Rh₅Ge in C2/m, monoclinic, biaxially strained by -1.5% in the (001) plane | MACE-MPA-0 (machine-learned potential) | E_strained − E_unstrained 9.768 meV/atom | average of the two in-plane principal stresses (tension taken as positive) -7.754 GPa
TlSe-type In₀.₅Ga₀.₅Se in I4/mcm, tetragonal, uniaxial strain ε = +0.8% along [110] | DFT-PBEsol | E_strained − E_unstrained 0.184 meV/atom | longitudinal stress in uniaxial tension (+) or compression (−) 0.299 GPa
TlAlPo₂ in I4/mcm, tetragonal, under biaxial strain of +4.5% in the (001) plane, other dimensions fixed | rSCAN | E_strained − E_unstrained 18.48 meV/atom | average of the two in-plane principal stresses (tension taken as positive) 1.724 GPa
SnC9Si2 in P-4m2, +3.6% uniaxial strain along [110], other dimensions held | DFT-r2SCAN | E_strained − E_unstrained 15.73 meV/atom | longitudinal stress in uniaxial tension (+) or compression (−) 16.29 GPa
ordered In₀.₂₅Al₀.₇₅P₀.₂₅As₀.₇₅ in Pmm2, orthorhombic, uniaxial strain ε = -2.4% along [001] | GFN1-xTB (tight binding) | E_strained − E_unstrained 1.379 meV/atom | longitudinal stress in uniaxial tension (+) or compression (−) -0.754 GPa
RuAl₂ in I4/mmm, tetragonal, +1% [001] uniaxial strain, lateral dimensions fixed | DFT-r2SCAN | E_strained − E_unstrained 1.172 meV/atom | longitudinal stress in uniaxial tension (+) or compression (−) 2.871 GPa
ordered W₀.₅Mo₀.₅S₁.₂₅Te₀.₇₅ in P3m1, trigonal, uniaxial strain ε = -0.8% along [11-20] | PET-OMat-S+D3(BJ) (machine-learned potential) | E_strained − E_unstrained 0.674 meV/atom | longitudinal stress in uniaxial tension (+) or compression (−) -1.407 GPa
RhC₆N₆H₃ in P-31m, trigonal, biaxially strained by -2.4% in the (0001) plane | DFT-r2SCAN | E_strained − E_unstrained 0.856 meV/atom | average of the two in-plane principal stresses (tension taken as positive) -0.432 GPa
Ti₃Al in P6₃/mmc, hexagonal, biaxially strained by +0.5% in the (11-20) plane | DFT-HSE06 | E_strained − E_unstrained 0.632 meV/atom | average of the two in-plane principal stresses (tension taken as positive) 0.856 GPa
Ba₂UP₂O₁₀ in C2/m, monoclinic, biaxially strained by +2.25% in the (100) plane | r2SCAN+D3(BJ)-ATM | E_strained − E_unstrained 4.220 meV/atom | average of the two in-plane principal stresses (tension taken as positive) 1.868 GPa
WCu₃ in Fm-3m, cubic, biaxially strained by -3.6% in the (001) plane | EAM (force field) | E_strained − E_unstrained 4.617 meV/atom | average of the two in-plane principal stresses (tension taken as positive) -1.535 GPa
TiAl₇ in Fm-3m, cubic, biaxially strained by +2% in the (001) plane | EAM (force field) | E_strained − E_unstrained 5.104 meV/atom | average of the two in-plane principal stresses (tension taken as positive) 2.342 GPa